## TiRu3Al2 (space group P-3m1)
PET-OMat-S (machine-learned potential) results
atomic volume: 13.9 Å³ per atom

## florenskyite (TiFeP), (001) surface plane, t_film = 10.1 Å
PBEsol+DMFT results
long-time d-shell moment in the paramagnet (maximum over sites): 1.147 μB
largest instantaneous d-electron local moment: 1.986 μB
quasiparticle mass renormalisation: 2.018